First-principles data

[r²SCAN+rVV10] monoclinic ReLa2LiO6 in P2_1/c, monoclinic: bulk elastic modulus = 111 GPa
[r²SCAN+U] orthorhombic CrSmGeO5 in Pbam, orthorhombic: bulk elastic modulus = 188 GPa
[r²SCAN] NaLa2Rh3PdGe3 in P-4m2: bulk elastic modulus = 111 GPa
[r²SCAN] orthorhombic MnSeO3 (manganese selenite) in Pnma, orthorhombic: bulk elastic modulus = 88 GPa
[r²SCAN+rVV10] tetragonal Ag2Mg4La in P4_2/mnm, tetragonal: bulk elastic modulus = 54 GPa
[r²SCAN+rVV10] brownmillerite-type dicalcium aluminate: bulk elastic modulus = 159 GPa
[r²SCAN+rVV10] tetragonal Sn3CuK in I4mm, tetragonal, non-spin-polarized: bulk elastic modulus = 49 GPa
[r²SCAN] Co11PdGa24 in I4/mmm: bulk elastic modulus = 130 GPa
[r²SCAN] KVMoO6 in Pnma: bulk elastic modulus = 42 GPa
[r²SCAN] BaMg9Ag2 in I41/amd: bulk elastic modulus = 39 GPa
[r²SCAN] MnFe3Co4 in Im-3m: bulk elastic modulus = 204 GPa
[r²SCAN+D4] hexagonal WTaSe4 in P-6m2, hexagonal: bulk elastic modulus = 45 GPa